Simulation summary

TASK on r²SCAN geometries gives the (0001) stacking fault (4,2) in hexagonal SiC (silicon carbide) in P6$_{3}$mc (4H polytype, Zhdanov symbol read towards the Si-terminated face, fault-fault separation of 45 Å) (remark: not checked against measurements) a calculated band gap narrowing of 0.456 eV, a valence band edge relative to the perfect crystal's of 0.015 eV and a conduction band edge relative to the perfect crystal's of -0.441 eV.
DFT-r2SCAN gives the extrinsic stacking fault on (111) in GaN in F-43m (repeated every 49 Å) (remark: not checked against measurements; a shift away from the gap comes only from the repetition) a calculated band gap narrowing of 0.017 eV, a valence band edge relative to the perfect crystal's of 0.029 eV and a conduction band edge relative to the perfect crystal's of 0.012 eV.